TcTlCs$_{2}$Cl$_{6}$ (Fm-3m, cubic)
functional: r2SCAN+rVV10
m$_{e}$* (DOS): 10 mₑ
effective density of states in the conduction band at 300 K: 8.4e+20 cm⁻³
gap to the next-higher conduction band in the same spin channel: 0.00 eV
m$_{h}$: 15 mₑ
hole density-of-states effective mass: 12 mₑ
effective density of states in the valence band at 300 K: 1e+21 cm⁻³

AlGaHgSe$_{4}$ (I-4, tetragonal)
functional: r2SCAN+rVV10
m$_{e}$* (DOS): 0.17 mₑ
effective density of states in the conduction band at 300 K: 1.8e+18 cm⁻³
energy separation between the two lowest conduction bands: 1.98 eV
m$_{h}$: 0.75 mₑ
hole density-of-states effective mass: 1.5 mₑ
effective density of states in the valence band at 300 K: 4.4e+19 cm⁻³